Task: estimate the r2SCAN ΔSCF on r2SCAN+rVV10 geometries result for an N atom (bonded to H and 2 C) of intact adsorbed imidazole on Mo(110), with half a layer of O in threefold hollows (2×1) (coverage 0.89 per nm²) (remark: its lab check passed, but had no case like this; at best metastable, as a reacted form is lower).
Answer: core-level N 1s binding energy (from the Fermi level, calibrated to one measured line) 401.28 eV

Task: estimate the HSE06 ΔSCF on r2SCAN+rVV10 geometries result for an N atom (in C8H22HfN3; bonded to 2 H and Hf; accepting an H bond from O) of the adsorbed product of the step O-Hf(NEt2)3* + NH3 → O-Hf(NH2)(NEt2)2* + HNEt2 (earlier: Hf(NEt2)4 binds at O-H and loses NEt2 as HNEt2) on silanol-terminated SiO2 (α-cristobalite, (101) face) with 4.9 single ≡Si–OH sites per nm² (coverage 0.61 per nm²) (remark: its lab check passed, but had no case like this; the product may have lower forms).
Answer: core-level N 1s binding energy (from the vacuum level of the adsorbate-free surface, calibrated to one measured line) 403.41 eV

Task: estimate the r2SCAN ΔSCF on r2SCAN+rVV10 geometries result for an N atom (in N2; bonded to N, and to Ti of the surface) of reacted N2O (split into N2 (on Ti) and O (on Si and Ti)) on bare C54-TiSi2(001) (coverage 0.64 per nm²) (remark: its lab check passed, but had no case like this; the thin slab distorts; the surface is metastable, as it has a lower form; other products may be lower).
Answer: core-level N 1s binding energy (from the Fermi level, calibrated to one measured line) 400.02 eV

Task: estimate the PBEsol ΔSCF on r2SCAN+rVV10 geometries result for an N atom (in C4H12N2Ti; bonded to 2 C and Ti, and to Ru of the surface) of the adsorbed product of the step Ti(NMe2)3* → Ti(NMe2)2* + NMe2* (earlier: Ti(NMe2)4 dissociates at its bond to NMe2) on pristine ruthenium (0001) substrate (coverage 0.99 per nm²) (remark: its lab check passed, but had no case like this; the product may have lower forms).
Answer: core-level N 1s binding energy (from the Fermi level, calibrated to one measured line) 398.51 eV

Q: What does HSE06 ΔSCF on r2SCAN+rVV10 geometries give for a surface N atom (bonded to 2 Si, and to Ga of the adsorbate; 1.4 Å below the adsorbate-free surface's top heavy atom) beside the adsorbed product of the step N-H* + GaEt3 → N-GaEt2* + C2H6 on β-Si3N4(0001) surface with 6.0 NH2 and 6.0 NH groups per nm² (coverage 0.67 per nm²) (remark: its lab check passed, but had no case like this; the product may have lower forms)?
A: The core-level N 1s binding energy (from the vacuum level of the adsorbate-free surface, calibrated to one measured line) is 400.04 eV and the core-level N 1s binding-energy shift (relative to the substrate's own line) is -0.40 eV.

Task: estimate the PBEsol ΔSCF on r2SCAN+rVV10 geometries result for an N atom (in C2H6N; bonded to 2 C, and to 2 Cu of the surface) of the adsorbed product of the step SiMe3* → SiMe2* + Me* (earlier: SiMe3(NMe2) dissociates at its bond to NMe2) on pristine copper (111) substrate (coverage 1.14 per nm²) (remark: its lab check passed, but had no case like this; the product may have lower forms).
Answer: core-level N 1s binding energy (from the Fermi level, calibrated to one measured line) 397.91 eV

Task: estimate the PBEsol ΔSCF on r2SCAN+rVV10 geometries result for an N atom (in C4H12HfN2; bonded to 2 C and Hf, and to Zn of the surface; one of 2 alike) of the adsorbed product of the step Hf(NMe2)3* → Hf(NMe2)2* + NMe2* (earlier: Hf(NMe2)4 dissociates at its bond to NMe2) on clean wurtzite ZnO(10-10) (coverage 0.75 per nm²) (remark: its lab check passed, but had no case like this; the product may have lower forms).
Answer: core-level N 1s binding energy (from the vacuum level of the adsorbate-free surface, calibrated to one measured line) 403.52 eV

Q: What does r2SCAN ΔSCF on r2SCAN+rVV10 geometries give for an N atom (bonded to C and N, and to Hf of the surface) of intact adsorbed 1,2,4-triazole on amorphous HfO2 with 6.7 OH per nm² (coverage 0.84 per nm²) (remark: its lab check passed, but had no case like this; one small patch, and a learned potential made the glass)?
A: The core-level N 1s binding energy (from the vacuum level of the adsorbate-free surface, calibrated to one measured line) is 405.15 eV.

Q: What does r2SCAN ΔSCF on r2SCAN+rVV10 geometries give for an N atom (bonded to 2 C and Si) of intact adsorbed SiH(NMe2)3 on pristine surface of amorphous InGaZnO4 (coverage 0.86 per nm²) (remark: its lab check passed, but had no case like this; one small patch, and a learned potential made the glass; at best metastable, as a reacted form is lower; a bond of the surface opens)?
A: The core-level N 1s binding energy (from the vacuum level of the adsorbate-free surface, calibrated to one measured line) is 404.13 eV.

Q: What does r2SCAN ΔSCF on r2SCAN+rVV10 geometries give for an N atom (in C6H19N3Si; bonded to 2 C and Si, and to Ir of the surface) of reacted SiH(NMe2)3 (rearranged) on O-covered Ir(111) (0.25 ML, fcc sites, 2×2) (coverage 0.98 per nm²) (remark: its lab check passed, but had no case like this; other products may be lower)?
A: The core-level N 1s binding energy (from the Fermi level, calibrated to one measured line) is 399.35 eV.

Q: What does PBEsol ΔSCF on r2SCAN+rVV10 geometries give for an N atom (bonded to 2 C, and to Ti of the surface) of intact adsorbed imidazole on clean TiN(100) surface (coverage 0.86 per nm²) (remark: its lab check passed, but had no case like this; the hole is probably overscreened in this small cell)?
A: The core-level N 1s binding energy (from the Fermi level, calibrated to one measured line) is 399.99 eV and the core-level N 1s binding-energy shift (relative to the substrate's own line) is 2.55 eV.

Q: What does r2SCAN ΔSCF on r2SCAN+rVV10 geometries give for an N atom (in C3H8HfN; bonded to 2 C and Hf) of the adsorbed product of the step O-H* + (O)2Hf(NEtMe)2* → (O)3Hf(NEtMe)* + HNEtMe (earlier: Hf(NEtMe)4 binds at O-H and loses NEtMe as HNEtMe, then the grafted group loses NEtMe as HNEtMe to another O-H) on hydroxylated α-Al2O3(0001), with 15.3 bridging OH per nm² (coverage 0.73 per nm²) (remark: its lab check passed, but had no case like this; the product may have lower forms)?
A: The core-level N 1s binding energy (from the vacuum level of the adsorbate-free surface, calibrated to one measured line) is 401.64 eV.

Task: estimate the r2SCAN ΔSCF on r2SCAN+rVV10 geometries result for an N atom (in C6H18N3Sn; bonded to 2 C and Sn; one of 3 alike) of the adsorbed product of the step Si-H* + Sn(NMe2)4 → Si-Sn(NMe2)3* + HNMe2 on Si(100)-(2×1) with the dangling bond of every dimer atom saturated by one H (coverage 0.85 per nm²) (remark: its lab check passed, but had no case like this; the product may have lower forms).
Answer: core-level N 1s binding energy (from the vacuum level of the adsorbate-free surface, calibrated to one measured line) 402.05 eV

Task: estimate the HSE06 ΔSCF on r2SCAN+rVV10 geometries result for a surface N atom (bonded to 2 H and Al, and to Al of the adsorbate; donating 2 H bonds to N; level with the adsorbate-free surface's top heavy atom) beside the adsorbed product of the step N-AlMe2* + NH3 → N-AlMe(NH2)* + CH4 (earlier: AlMe3 monomer binds at N-H and loses Me as CH4) on AlN(10-10) with coadsorbed NH2 and H, one on each first-layer Al and N atom, respectively (coverage 1.08 per nm²) (remark: its lab check passed, but had no case like this; the product may have lower forms).
Answer: core-level N 1s binding energy (from the vacuum level of the adsorbate-free surface, calibrated to one measured line) 402.73 eV and core-level N 1s binding-energy shift (relative to the substrate's own line) 1.79 eV

Q: What does HSE06 ΔSCF on r2SCAN+rVV10 geometries give for an N atom (in C9H24HfN3; bonded to 2 C and Hf; accepting an H bond from O) of the adsorbed product of the step O-H* + Hf(NEtMe)4 → O-Hf(NEtMe)3* + HNEtMe on hydroxylated bixbyite In2O3(111) substrate with 3.4 × 10¹⁴ bridging OH groups/cm² (coverage 0.56 per nm²) (remark: its lab check passed, but had no case like this; the product may have lower forms; less sure, as electrons probably drifted into a level that the hole pulls down)?
A: The core-level N 1s binding energy (from the vacuum level of the adsorbate-free surface, calibrated to one measured line) is 401.88 eV.

Task: estimate the PBEsol ΔSCF on r2SCAN+rVV10 geometries result for an N atom (bonded to H and 2 C) of gaseous diethylamine (HNEt2) (isolated molecule).
Answer: core-level N 1s binding energy (from the vacuum level, calibrated to one measured line) 404.54 eV and core-level N 1s binding-energy shift (relative to N bonded to 3 H in gaseous NH3) -0.98 eV

Task: estimate the LAK ΔSCF on r2SCAN geometries result for an N atom (bonded to 5 Ti at 2.08 to 2.13 Å; 3.2 Å from the defect's centre; in the electrode's outer plane) at Cl on O's site (2.3 Å into the amorphous HfO2 from the electrode's outer plane) in a stack of amorphous HfO2 between TiN(001) electrodes with 5.2 more O per nm² (remark: atoms' shifts narrowly missed their lab check; one small model of the interface; the stack has a lower, rebuilt form).
Answer: core-level N 1s binding energy (from the Fermi level, calibrated to one measured line) 396.55 eV and core-level N 1s binding-energy shift (relative to the mean line inside the electrode without the defect) -0.69 eV

Q: What does r2SCAN ΔSCF on r2SCAN+rVV10 geometries give for an N atom (bonded to 2 C and Si, and to Zr of the surface; one of 2 alike) of intact adsorbed SiMe2(NMe2)2 on clean monoclinic ZrO2(-111) surface (coverage 0.75 per nm²) (remark: its lab check passed, but had no case like this)?
A: The core-level N 1s binding energy (from the vacuum level of the adsorbate-free surface, calibrated to one measured line) is 404.47 eV.

Task: estimate the r2SCAN ΔSCF on r2SCAN+rVV10 geometries result for an N atom (in C3H10NSi; bonded to H and Si, and to Ta of the surface) of reacted SiMe3(NHSiMe3) (split into C3H10NSi (on Ta) and C3H9Si (on Ta)) on distorted cubic TaN(100) without adsorbates (coverage 0.65 per nm²) (remark: its lab check passed, but had no case like this; the thin slab distorts; the surface is metastable, as it has a lower form; the slab is probably too thin, so it may be 0.4 eV off; other products may be lower).
Answer: core-level N 1s binding energy (from the Fermi level, calibrated to one measured line) 397.29 eV, core-level N 1s binding-energy shift (relative to the substrate's own line) -1.13 eV, initial-state part of the N 1s shift (relative to the substrate's own line) -2.29 eV and final-state (screening) part of the N 1s shift (relative to the substrate's own line) 1.16 eV

Task: estimate the r2SCAN ΔSCF on HSE06 geometries result for an added N atom (bonded to 1 H at 1.02 Å, 1 Ga at 1.91 Å, 1 Zn at 1.98 Å and 1 Al at 2.00 Å; 0.6 Å into the amorphous In3GaZn2O8 from the interface) at an O vacancy with added NH (charge 0; 1.1 Å into the amorphous In3GaZn2O8 from the interface) in a stack of a-Al2O3/a-In3GaZn2O8 stack (remark: atoms' shifts narrowly missed their lab check; one small model of the interface).
Answer: core-level N 1s binding energy (from the valence band maximum of amorphous In3GaZn2O8, calibrated to one measured line) 395.37 eV

Task: estimate the PBEsol ΔSCF on r2SCAN+rVV10 geometries result for a surface N atom (bonded to 3 Ga, and to C of the adsorbate; level with the adsorbate-free surface's top heavy atom) beside intact adsorbed acetic acid on clean GaN(10-10) surface (coverage 1.01 per nm²) (remark: its lab check passed, but had no case like this; at best metastable, as a reacted form is lower).
Answer: core-level N 1s binding energy (from the vacuum level of the adsorbate-free surface, calibrated to one measured line) 402.22 eV and core-level N 1s binding-energy shift (relative to the substrate's own line) 0.14 eV

Task: estimate the r2SCAN ΔSCF on r2SCAN+rVV10 geometries result for an N atom (in H3N2; bonded to H and N, and to 2 Rh of the surface) of the adsorbed product of the step N2H4 → NHNH2* + H* (N2H4 dissociates at a bond to H) on pristine rhodium (111) substrate (coverage 1.01 per nm²) (remark: the product may have lower forms).
Answer: core-level N 1s binding energy (from the Fermi level, calibrated to one measured line) 399.27 eV